First-principles data

1. gaseous SnH3, name: tin trihydride: B2GP-PLYP-D3(BJ)//ωB97X-D3(BJ) (remark: not checked against measurements) first vertical ionization energy 8.36 eV, adiabatic ionisation potential (AIP) 7.56 eV, electron affinity at the fixed neutral geometry 1.26 eV, adiabatic electron affinity EA_ad 1.82 eV, vertical electron detachment energy of the anion 2.28 eV
2. gaseous SiMe3(vinyl), name: vinyltrimethylsilane: ωB97M-V//ωB97X-D3(BJ) (remark: not checked against measurements) first vertical ionization energy 9.71 eV, adiabatic ionisation potential (AIP) 9.09 eV
3. gaseous ScCl3(PH3), name: trichloro(phosphine)scandium: PBE0-D3(BJ)//ωB97X-D3(BJ) (remark: not checked against measurements) first vertical ionization energy 10.54 eV, adiabatic ionisation potential (AIP) 9.76 eV, electron affinity at the fixed neutral geometry 0.49 eV, adiabatic electron affinity EA_ad 1.13 eV, vertical electron detachment energy of the anion 1.65 eV
4. gaseous MgCp, name: (cyclopentadienyl)magnesium: PBE0-D3(BJ)//ωB97X-D3(BJ) (remark: not checked against measurements) first vertical ionization energy 6.80 eV, adiabatic ionisation potential (AIP) 6.63 eV, electron affinity at the fixed neutral geometry 0.68 eV, adiabatic electron affinity EA_ad 0.90 eV, vertical electron detachment energy of the anion 1.74 eV
5. gaseous SbOF3, name: trifluorooxoantimony: CCSD(T)//ωB97X-D3(BJ) (remark: not checked against measurements) first vertical ionization energy 12.28 eV, adiabatic ionisation potential (AIP) 11.62 eV, electron affinity at the fixed neutral geometry 1.52 eV, adiabatic electron affinity EA_ad 2.64 eV, vertical electron detachment energy of the anion 4.14 eV
6. gaseous TeO2Br, name: bromodioxotellurium: r2SCAN-D4//ωB97X-D3(BJ) (remark: not checked against measurements) first vertical ionization energy 10.60 eV, first adiabatic ionization energy (cation relaxes to a rearranged structure) 9.61 eV, electron affinity at the fixed neutral geometry 3.82 eV, adiabatic electron affinity EA_ad 4.19 eV, vertical electron detachment energy of the anion 4.31 eV
7. gaseous Ru(CO)2(CNMe), name: dicarbonyl(methyl isocyanide)ruthenium: r2SCAN-D4//ωB97X-D3(BJ) (remark: not checked against measurements) first vertical ionization energy 6.66 eV, adiabatic ionisation potential (AIP) 6.63 eV, electron affinity at the fixed neutral geometry 0.92 eV, adiabatic electron affinity EA_ad 1.55 eV, vertical electron detachment energy of the anion 1.98 eV
8. gaseous GaS, name: gallium monosulfide: B2GP-PLYP-D3(BJ)//ωB97X-D3(BJ) (remark: not checked against measurements) first vertical ionization energy 9.30 eV, adiabatic ionisation potential (AIP) 8.86 eV, electron affinity at the fixed neutral geometry 2.66 eV, vertical electron detachment energy of the anion 2.71 eV
9. gaseous Rh(PH3), name: (phosphine)rhodium: ωB97M-V//ωB97X-D3(BJ) (remark: not checked against measurements) first vertical ionization energy 7.03 eV, adiabatic ionisation potential (AIP) 6.81 eV, electron affinity at the fixed neutral geometry 0.07 eV
10. gaseous AlMe2(acac), name: (acetylacetonato)dimethylaluminium: B2GP-PLYP-D3(BJ)//ωB97X-D3(BJ) (remark: not checked against measurements) first vertical ionization energy 8.56 eV, adiabatic ionisation potential (AIP) 7.98 eV, electron affinity at the fixed neutral geometry 0.19 eV, adiabatic electron affinity EA_ad 0.61 eV, vertical electron detachment energy of the anion 0.89 eV
11. gaseous Ru(EtCp)(dmpd), name: (2,4-dimethylpentadienyl)(ethylcyclopentadienyl)ruthenium (DER): B2GP-PLYP-D3(BJ)//ωB97X-D3(BJ) (remark: not checked against measurements) first vertical ionization energy 7.14 eV, adiabatic ionisation potential (AIP) 6.66 eV
12. gaseous Ta(NEt2)2, name: bis(diethylamido)tantalum: r2SCAN-D4//ωB97X-D3(BJ) (remark: not checked against measurements) first vertical ionization energy 5.37 eV
13. gaseous Mo(CO)3(PMe3), name: tricarbonyl(trimethylphosphine)molybdenum: B2GP-PLYP-D3(BJ)//ωB97X-D3(BJ) (remark: not checked against measurements) first vertical ionization energy 7.58 eV, adiabatic ionisation potential (AIP) 7.22 eV, electron affinity at the fixed neutral geometry 0.95 eV, adiabatic electron affinity EA_ad 1.09 eV, vertical electron detachment energy of the anion 1.19 eV
14. gaseous LaH(vinyl)2, name: hydridodivinyllanthanum: ωB97M-V//ωB97X-D3(BJ) (remark: not checked against measurements) first vertical ionization energy 8.50 eV, first adiabatic ionization energy (cation relaxes to a rearranged structure) 5.05 eV, electron affinity at the fixed neutral geometry 0.32 eV, adiabatic electron affinity EA_ad 0.43 eV, vertical electron detachment energy of the anion 0.53 eV
15. gaseous SeMe2, name: dimethylselenium: PBE0-D3(BJ)//ωB97X-D3(BJ) first vertical ionization energy 8.22 eV
16. gaseous Fe(PF3), name: (trifluorophosphine)iron: PBE0-D3(BJ)//ωB97X-D3(BJ) (remark: not checked against measurements; a ground state's spin is unsure) first vertical ionization energy 6.71 eV, adiabatic ionisation potential (AIP) 6.58 eV, electron affinity at the fixed neutral geometry 0.75 eV, adiabatic electron affinity EA_ad 0.92 eV
17. gaseous Mo(CO)5(PF3), name: pentacarbonyl(trifluorophosphine)molybdenum: r2SCAN-D4//ωB97X-D3(BJ) (remark: not checked against measurements) first vertical ionization energy 8.88 eV, adiabatic ionisation potential (AIP) 8.58 eV, electron affinity at the fixed neutral geometry 0.52 eV, adiabatic electron affinity EA_ad 1.01 eV, vertical electron detachment energy of the anion 2.02 eV
18. gaseous GeHFCl, name: chlorofluorogermyl radical: PBE0-D3(BJ)//ωB97X-D3(BJ) (remark: not checked against measurements) first vertical ionization energy 9.69 eV, adiabatic ionisation potential (AIP) 8.56 eV, electron affinity at the fixed neutral geometry 1.96 eV, adiabatic electron affinity EA_ad 2.76 eV, vertical electron detachment energy of the anion 3.29 eV
19. gaseous SnH3Ph, name: trihydrido(phenyl)tin: B2GP-PLYP-D3(BJ)//ωB97X-D3(BJ) (remark: not checked against measurements) first vertical ionization energy 9.18 eV, adiabatic ionisation potential (AIP) 8.89 eV
20. gaseous InEt, name: ethylindium: PBE0-D3(BJ)//ωB97X-D3(BJ) (remark: not checked against measurements) first vertical ionization energy 7.11 eV, adiabatic ionisation potential (AIP) 6.83 eV, electron affinity at the fixed neutral geometry 0.22 eV
21. gaseous BMe2F, name: fluorodimethylborane: ωB97M-V//ωB97X-D3(BJ) first vertical ionization energy 11.18 eV, adiabatic ionisation potential (AIP) 10.37 eV
22. gaseous NH3, name: ammonia: B2GP-PLYP-D3(BJ)//ωB97X-D3(BJ) first vertical ionization energy 10.81 eV, adiabatic ionisation potential (AIP) 10.05 eV
23. gaseous WO2H2, name: dihydridodioxotungsten: r2SCAN-D4//ωB97X-D3(BJ) (remark: not checked against measurements) first vertical ionization energy 11.63 eV, adiabatic ionisation potential (AIP) 11.59 eV, electron affinity at the fixed neutral geometry 1.56 eV, adiabatic electron affinity EA_ad 1.90 eV, vertical electron detachment energy of the anion 2.50 eV
24. gaseous WCl3(NH2), name: amidotrichlorotungsten: CCSD(T)//ωB97X-D3(BJ) (remark: not checked against measurements) first vertical ionization energy 7.67 eV, adiabatic ionisation potential (AIP) 7.36 eV, electron affinity at the fixed neutral geometry 1.11 eV, adiabatic electron affinity EA_ad 2.01 eV, vertical electron detachment energy of the anion 2.75 eV
25. gaseous BH2, name: boron dihydride: r2SCAN-D4//ωB97X-D3(BJ) (remark: not checked against measurements) first vertical ionization energy 9.33 eV, electron affinity at the fixed neutral geometry 0.46 eV
26. gaseous ZrHF, name: fluorohydridozirconium: PBE0-D3(BJ)//ωB97X-D3(BJ) (remark: not checked against measurements) first vertical ionization energy 7.20 eV, adiabatic ionisation potential (AIP) 7.08 eV, electron affinity at the fixed neutral geometry 0.72 eV, adiabatic electron affinity EA_ad 0.75 eV, vertical electron detachment energy of the anion 0.79 eV
27. gaseous MoCl2(NCMe), name: (acetonitrile)dichloromolybdenum: r2SCAN-D4//ωB97X-D3(BJ) (remark: not checked against measurements) first vertical ionization energy 8.26 eV, first adiabatic ionization energy (cation relaxes to a rearranged structure) 7.55 eV, electron affinity at the fixed neutral geometry 1.20 eV
28. gaseous InCl2(NSi2H6), name: dichloro(disilylamido)indium: PBE0-D3(BJ)//ωB97X-D3(BJ) (remark: not checked against measurements) first vertical ionization energy 9.61 eV, electron affinity at the fixed neutral geometry 0.93 eV, adiabatic electron affinity EA_ad 2.29 eV, vertical electron detachment energy of the anion 3.41 eV
29. gaseous AsO, name: arsenic monoxide: CCSD(T)//ωB97X-D3(BJ) (remark: not checked against measurements) first vertical ionization energy 8.26 eV, adiabatic ionisation potential (AIP) 8.27 eV, electron affinity at the fixed neutral geometry 1.10 eV, adiabatic electron affinity EA_ad 1.25 eV, vertical electron detachment energy of the anion 1.27 eV
30. gaseous Mo(MeCp)(CO)2(NO), name: dicarbonyl(methylcyclopentadienyl)(nitrosyl)molybdenum: PBE0-D3(BJ)//ωB97X-D3(BJ) (remark: not checked against measurements; the double hybrid and the other functionals disagree) first vertical ionization energy 7.74 eV, adiabatic ionisation potential (AIP) 7.48 eV
31. gaseous Si(OH)(OEt)2, name: diethoxo(hydroxo)silicon: r2SCAN-D4//ωB97X-D3(BJ) (remark: not checked against measurements) first vertical ionization energy 7.55 eV, adiabatic ionisation potential (AIP) 6.17 eV, electron affinity at the fixed neutral geometry 0.32 eV, adiabatic electron affinity EA_ad 1.22 eV, vertical electron detachment energy of the anion 2.21 eV
32. gaseous ZrCpBr, name: bromo(cyclopentadienyl)zirconium: B2GP-PLYP-D3(BJ)//ωB97X-D3(BJ) (remark: not checked against measurements) first vertical ionization energy 6.34 eV, adiabatic ionisation potential (AIP) 6.33 eV, electron affinity at the fixed neutral geometry 0.68 eV